Simulation summary

Q: What does r²SCAN give for the (40-41) twin boundary in WC-type MoP (remark: not checked against measurements; the cut leaves faces that lie above the crystal's plain ones)?
A: The work of separation is 3.38 J/m².

Task: estimate the optB88-vdW//rev-vdW-DF2 result for the reaction Ni(dmap)2(g) + 2 SiH3CH3(g) → NiSi2(s) + CH3N(CH3)CH2C(CH3)O(g) + CH3NCH2(g) + HCHO(g) + C2H2(g) + 5 H2(g) + 2 CH3(g) (dmap: 1-dimethylamino-2-propoxide) (remark: this method missed its lab check, putting depositions too far uphill).
Answer: electronic reaction energy 8.75 eV, reaction free energy with each gas at 1 bar (200 °C) 1.89 eV, reaction free energy with each gas at 1 bar (300 °C) 0.69 eV and reaction free energy with each gas at 1 bar (400 °C) -0.52 eV

Q: What does ωB97M-V//ωB97X-D3(BJ) give for the gas-phase dissociation Co(allyl)⁺ → Co⁺ + allyl (remark: not checked against measurements; spin-contaminated)?
A: The dissociation energy at 0 K is 2.62 eV.

Q: What does B2GP-PLYP-D3(BJ)//ωB97X-D3(BJ) give for Sn(GeH3)Cl3 → Sn(GeH3)Cl2 + Cl (gas phase) (remark: not checked against measurements)?
A: The bond dissociation energy at 0 K is 3.63 eV.

Q: What does PBE0-D3(BJ)//ωB97X-D3(BJ) give for the gas-phase ion-pair formation e⁻ + Mo(CO)(PF3) → Mo(PF3)⁻ + CO⁺ + e⁻ (remark: not checked against measurements; a ground state's spin is unsure)?
A: The thermochemical threshold energy at 0 K is 15.07 eV.

Task: estimate the r2SCAN-D4//ωB97X-D3(BJ) result for the gas-phase abstraction TiCpCl3 + SiH3 → TiCpCl2 + SiH3Cl (remark: the same calculation in ωB97M-V missed its lab check on activation energies).
Answer: activation enthalpy at 298 K (from separated reactants, doublet path) -10.1 kJ/mol

Q: What does RPBE//rev-vdW-DF2 give for RuO4(a) → RuO3(a) + O(a) on the Ru(0001) surface with a preadsorbed silicon density of 11.8 atoms/nm² (1.02 nm² cell) (remark: the layer has a lower arrangement that the search missed; the barrier may be too high, as the path starts above the reactants' lowest state; the saddle has no imaginary mode on a rigid slab; the surface itself rearranges; the layer rearranges into a lower form than its reference; the clean surface's value is doubtful)?
A: The energy of the transition state less that on the clean surface, both relative to the gas is -4.08 eV.

Q: What does HISS give for Mg_Ga point defect close to the interface of amorphous Al2O3 on amorphous InGaZnO4 (2.3 Å into the amorphous InGaZnO4 from interface 1) (remark: one site in one model; a metastable level in HSE06; the glass itself may hold the carrier; includes a wider rearrangement of the stack; the same calculation in HSE06 missed its lab check)?
A: The transition level above valence band of amorphous InGaZnO4 (+1/0) is 2.75 eV.

Q: What does PBE0-D3(BJ)//ωB97X-D3(BJ) give for the gas-phase dissociative ionization e⁻ + SiH(NsBu2) → SiH + NsBu2⁺ (rearranged) + 2 e⁻ (remark: not checked against measurements)?
A: The thermochemical threshold energy at 0 K is 8.39 eV.

Q: What does harmonic transition-state theory on RPBE//rev-vdW-DF2 give for Sc(CH3C(CH2)CH3)Br2(ad) → ScBr2(ad) + CH3C(CH2)CH3(ad) on Al3Sc(111) (Al/Sc termination)?
A: The log10 of the forward rate constant in s⁻¹ (200 °C) is 1.6, the log10 of the forward rate constant in s⁻¹ (300 °C) is 3.4, the log10 of the forward rate constant in s⁻¹ (400 °C) is 4.6 and the log10 of the backward rate constant in s⁻¹ (300 °C, per site at unit coverages) is 5.7.

Q: What does HSE give for V_O near the a-SiO2/a-InGaZnO4 interface, model 2 (5.7 Å into the amorphous SiO2 from interface 1, at a site bonded to 2 Si) (remark: one site in one model; a metastable level; this method missed its lab check; includes rebonding)?
A: The vertical level above valence band of amorphous InGaZnO4 (charge +1 to 0) is 2.55 eV, the relaxation energy after the vertical transition (charge +1 to 0) is 2.18 eV and the mass-weighted displacement ΔQ between the charge states (+1/0) is 3.1 amu^½ Å.

Q: What does harmonic transition-state theory on rev-vdW-DF2 give for the bond-breaking step CO2* → CO* + O* on oxygen-precovered molybdenum (110), 10.7 O nm⁻² (1.12 nm² cell) (remark: this method missed its lab check on clean surfaces' barriers; the layer has a lower arrangement that the search missed)?
A: The log10 of the forward rate constant in s⁻¹ (200 °C) is 11.4, the log10 of the forward rate constant in s⁻¹ (300 °C) is 11.7, the log10 of the forward rate constant in s⁻¹ (400 °C) is 11.9 and the log10 of the backward rate constant in s⁻¹ (300 °C, per site at unit coverages) is -5.0.

Q: What does PBEsol ΔSCF on r2SCAN+rVV10 geometries give for an N atom (in C6H16HfN2; bonded to 2 C and Hf; accepting an H bond from O; one of 2 alike) of the adsorbed product of the step O-H* + O-Hf(NEtMe)3* → (O)2Hf(NEtMe)2* + HNEtMe (earlier: Hf(NEtMe)4 binds at O-H and loses NEtMe as HNEtMe) on hydroxylated α-Al2O3(0001) termination with 15.3 μ-OH/nm² (coverage 0.73 per nm²) (remark: not checked against measurements; the product may have lower forms)?
A: The core-level N 1s binding-energy shift (relative to N bonded to 2 C and Hf in gaseous Hf(NEtMe)4) is -1.25 eV.

Q: What does rev-vdW-DF2//r2SCAN+rVV10 give for monolayer H-terminated Si(111) (one H per top Si atom) after uptake of a further 1.7 H atoms per nm² (1.15 nm² cell) (remark: a rebuilt layer, which a real surface needn't reach; r2SCAN+rVV10 missed its lab check on level shifts)?
A: The shift of the vacuum level from the unmodified surface (against the potential deep in the slab) is 0.13 eV.

Q: What does HSE06 on r2SCAN geometries give for SnO2 (P42/mnm) with W on 4.17% of the Sn sites (1.1×10²¹ cm⁻³) (periodic array of neutral dopants, at the undoped r2SCAN lattice, no spin-orbit coupling) (remark: not checked against measurements; dopant states pin the Fermi level, so the carrier count is an estimate)?
A: The mean energy of the second-lowest minority-spin W d level in the conduction band (above the valence band edge) is 5.69 eV, the bottom of the second-lowest minority-spin W d level in the conduction band (above the valence band edge) is 5.55 eV, the top of the second-lowest minority-spin W d level in the conduction band (above the valence band edge) is 5.75 eV, the filling of the second-lowest minority-spin W d level in the conduction band is 0.0 % and the share on W of the second-lowest minority-spin W d level in the conduction band is 69 %.

Q: What does HSE06 on r2SCAN geometries give for an O atom (bonded to 2 Ga and 1 Zn at 1.85 to 1.94 Å) in amorphous phase of InGaZnO4 (270 K/ps quench) (defect-free, quenched sample 6) (remark: such values missed their lab check; a learned potential made the glass)?
A: The quadrupole coupling C_Q of ¹⁷O is 5.19 MHz.

Task: estimate the r2SCAN+rVV10 result for a vacuum-separated ZrO2 (101) slab containing 5 cation layers and constructed from the monoclinic structure (space group P21/c) (bare) (remark: not checked against measurements).
Answer: surface stress along the cell's 5.23 Å edge (positive if tensile) 1.75 N/m, surface stress perpendicular to the cell's 5.23 Å edge (positive if tensile) 0.33 N/m and magnitude of the shear surface stress along the cell's 5.23 Å edge 1.00 N/m

Task: estimate the rev-vdW-DF2//r2SCAN+rVV10 result for RuCp2 adsorbed on amorphous HfO2 with 6.7 OH per nm² (coverage 0.84 per nm², intact) (remark: not checked against measurements; one small patch, and a learned potential made the glass).
Answer: adsorption energy (negative if bound) -0.86 eV

Q: What does RPBE-D3//r2SCAN+rVV10 give for AlMe3 adsorbed on hydroxylated bixbyite Y2O3(111), with 3.1 bridging OH per nm² (coverage 0.52 per nm², intact) (remark: not checked against measurements)?
A: The adsorption energy (against half a free Al2Me6 molecule) is -1.93 eV.

Task: estimate the r2SCAN-D4//ωB97X-D3(BJ) result for the gas-phase abstraction WF6 + SiCl3 → WF5 + SiCl3F (remark: the same calculation in ωB97M-V missed its lab check on transition metals' reaction enthalpies; strong spin-orbit coupling is left out).
Answer: reaction enthalpy at 298 K -92.7 kJ/mol

Q: What does r2SCAN ΔSCF on r2SCAN+rVV10 geometries give for a Si atom (in C3H9Si; bonded to 3 C, and to Si of the surface) of reacted SiMe3Cl (split into C3H9Si (on Si) and Cl (on Si)) on bare Pnma-NiSi(010) (shortest cell edge along b) (coverage 0.89 per nm²) (remark: its lab check passed, but had no case like this; the thin slab distorts; the surface is metastable, as it has a lower form; other products may be lower)?
A: The core-level Si 2p3/2 binding energy (from the Fermi level, calibrated to one measured line) is 99.43 eV, the core-level Si 2p3/2 binding-energy shift (relative to the substrate's own line) is -0.14 eV, the initial-state part of the Si 2p3/2 shift (relative to the substrate's own line) is -1.22 eV and the final-state (screening) part of the Si 2p3/2 shift (relative to the substrate's own line) is 1.08 eV.

Task: estimate the optB88-vdW//rev-vdW-DF2 result for the dissociation of adsorbed NH2NH to adsorbed NH2 and NH on N-terminated ε-TaN(10-11) (remark: not checked against measurements).
Answer: reaction energy (each species adsorbed separately) -3.05 eV

Task: estimate the ωB97M-V//ωB97X-D3(BJ) result for the abstraction reaction RhCl(PF3)2 + H → Rh(PF3)2 + HCl in the gas phase.
Answer: Eckart tunneling factor at the highest transition state (100 °C) 1, Eckart tunneling factor at the highest transition state (200 °C) 1, Eckart tunneling factor at the highest transition state (300 °C) 1 and Eckart tunneling factor at the highest transition state (400 °C) 1

Task: estimate the PBE0-D3(BJ)//ωB97X-D3(BJ) result for the gas-phase dissociative electron attachment e⁻ + Htfac → CH3C(O)CHC(CF2)OH⁻ + F (parent molecule: trifluoroacetylacetone (enol)) (remark: not checked against measurements).
Answer: thermochemical threshold energy at 0 K 2.75 eV